First-principles data

Ca2Mn2O2SSe (P1), Fe substituting for Mn (9-fold site), 1 in 8 by BEEF-vdW → net spin magnetic moment per cell 1 μB, maximum local spin moment 4.173 μB
spinel zinc gallate, Co atom occupying a Zn lattice site, sublattice concentration 1/4 by PBEsol → net spin magnetic moment per cell 3 μB, maximum local spin moment 2.420 μB
ZnTe (P6422), Sc substituting for Zn, 1 in 12 by WC (remark: doubtful) → net spin magnetic moment per cell 0.008 μB, maximum local spin moment 0.004 μB
HgZn7S7Te (Pm), Ag substituting for Zn (site 7 of 7), 1 in 14 by LDA (remark: doubtful) → net spin magnetic moment per cell 0.076 μB, maximum local spin moment 0.019 μB
CsMgH3 (R-3m), O substituting for H (site 1 of 2), 3.7% O by vdW-DF-C09 (remark: doubtful: the moment doesn't fit the electron count, so bands are partly filled on this k-mesh) → net spin magnetic moment per cell 0.887 μB, maximum local spin moment 0.262 μB
AgAuF₆ (P312), neutral interstitial Ag, 24 atoms per supercell by r²SCAN+rVV10 → net spin magnetic moment per cell 1 μB, maximum local spin moment 0.219 μB
ordered Ga₀.₂₅Al₀.₇₅P (Pmm2), neutral vacancy on the Ga sublattice, in-plane biaxial strain of -0.75%, (100) orientation (pseudocubic {110}), 32-atom simulation cell by PBEsol (remark: doubtful: the moment doesn't fit the electron count, so bands are partly filled on this k-mesh) → net spin magnetic moment per cell 1.889 μB, maximum local spin moment 0.167 μB
thortveitite (scandium disilicate), Li atom occupying a Sc lattice site, sublattice concentration 1/8 by r2SCAN → net spin magnetic moment per cell 2 μB, maximum local spin moment 0.535 μB
ordered Mg₀.₂₅Cd₀.₇₅Te (Pm), neutral vacancy on the Cd sublattice (site 1 of 3), 32 atoms per supercell by HSE06 (remark: doubtful) → net spin magnetic moment per cell 2 μB
tetracalcium trialuminate (I4̄3m), Y atom occupying a Ca lattice site, sublattice concentration 1/8 by r²SCAN+D3(BJ)-ATM (remark: doubtful) → net spin magnetic moment per cell 0.384 μB, maximum local spin moment 0.004 μB
Cr₂MgTe₄ (I4₁/amd), Ti atom occupying a Cr lattice site, sublattice concentration 1/8 by r2SCAN → net spin magnetic moment per cell 22 μB, maximum local spin moment 3.296 μB
BiCaS₂Cl (C2/m), Ge atom occupying a Bi lattice site, sublattice concentration 1/6 by WC → net spin magnetic moment per cell 1 μB, maximum local spin moment 0.361 μB